First-principles data

Formula  System  Method  Remark  Binding energy to the wall (positive if they attract) [eV]  Size of its energy difference between the two domains [eV]
S-for-N substitution at the (11-20) 180° domain wall of wurtzite-structure AlN  the armchair inversion boundary, charge +1, one defect per 107 Å² of wall  LDA on r2SCAN+rVV10 geometries  not checked against measurements; uncorrected for its images' field, which can attract the wall  0.037  0.000